Computed values

PBEsol gives lithium hexafluorotantalate (space group #132) an elastic tensor component C13 of 15.49 GPa, an elastic tensor component C33 of 51.48 GPa, an elastic tensor component C44 of 5.42 GPa, a VRH Poisson's ratio of 0.368, a longitudinal sound velocity v_l (polycrystalline) of 2.928 km s⁻¹ and an aggregate shear-wave velocity V_S of 1.339 km s⁻¹.

PBEsol gives Ir2NiSn (space group #123) an elastic tensor component C13 of 213.9 GPa, an elastic tensor component C33 of 325.7 GPa, an elastic tensor component C44 of 132.9 GPa, a VRH Poisson's ratio of 0.314, a longitudinal sound velocity v_l (polycrystalline) of 4.974 km s⁻¹ and an aggregate shear-wave velocity V_S of 2.592 km s⁻¹.